Computed values

Crystal; Symmetry; Method; Volume [Å³ per atom]
KSr2Ni2O6; C2/c; r2SCANh; 12.7
CeNb2Sb4; Pbcm; r2SCAN+rVV10; 25.1
Ir2VO7; P21/c; r2SCAN+rVV10; 10.8
Pd5Ag2Si3; Cm; r2SCAN meta-GGA; 15.1